Computed values

1. Cl5MoTl (space group P-1): r²SCAN+U+rVV10 me* (DOS) 1.6 m₀, effective density of states in the conduction band at 300 K 5e+19 cm⁻³, splitting between the lowest CB and the next like-spin CB 0.06 eV, exchange splitting between the conduction band minima of the two spin channels 1.27 eV, effective mass of holes 1.8 m₀, mdh* 2.3 m₀
2. Br2Cs3I (space group P-3m1): r²SCAN+rVV10 me* (DOS) 0.37 m₀, effective density of states in the conduction band at 300 K 5.7e+18 cm⁻³, splitting between the lowest and second-lowest conduction bands 1.24 eV, effective mass of holes 6.9 m₀, mdh* 9.0 m₀, 300 K effective density of valence-band states NV 6.7e+20 cm⁻³
3. Ba4NiO8Sb (space group Cmmm): r²SCAN+U me* (DOS) 3.7 m₀, effective density of states in the conduction band at 300 K 1.8e+20 cm⁻³, splitting between the lowest CB and the next like-spin CB 1.93 eV, effective mass of holes 3.2 m₀, mdh* 8.0 m₀, 300 K effective density of valence-band states NV 5.7e+20 cm⁻³
4. Cs2O12ThU3 (space group R-3m): r²SCAN me* (DOS) 14 m₀, effective density of states in the conduction band at 300 K 1.3e+21 cm⁻³, splitting between the lowest and second-lowest conduction bands 0.02 eV, effective mass of holes 4.6 m₀, mdh* 4.4 m₀, 300 K effective density of valence-band states NV 2.3e+20 cm⁻³
5. AsFeNi2O6 (space group R3): r²SCAN+U me* (DOS) 18 m₀, effective density of states in the conduction band at 300 K 1.9e+21 cm⁻³, splitting between the lowest CB and the next like-spin CB 0.08 eV, effective mass of holes 6.9 m₀, mdh* 13 m₀, 300 K effective density of valence-band states NV 1.2e+21 cm⁻³
6. BaLi2Se4Sn (space group I-42m): r²SCAN+rVV10 me* (DOS) 0.49 m₀, effective density of states in the conduction band at 300 K 8.5e+18 cm⁻³, splitting between the lowest and second-lowest conduction bands 1.82 eV, effective mass of holes 0.79 m₀, mdh* 0.82 m₀, 300 K effective density of valence-band states NV 1.9e+19 cm⁻³
7. LiNa2NpS4 (space group P2/m): r²SCAN me* (DOS) 7.5 m₀, effective density of states in the conduction band at 300 K 5.1e+20 cm⁻³, splitting between the lowest CB and the next like-spin CB 0.01 eV, effective mass of holes 6.7 m₀, mdh* 10 m₀, 300 K effective density of valence-band states NV 8.1e+20 cm⁻³
8. Ga2S2Te (space group Cc): r²SCAN+rVV10 me* (DOS) 0.59 m₀, effective density of states in the conduction band at 300 K 1.1e+19 cm⁻³, splitting between the lowest and second-lowest conduction bands 0.00 eV, effective mass of holes 0.95 m₀, mdh* 1.5 m₀, 300 K effective density of valence-band states NV 4.5e+19 cm⁻³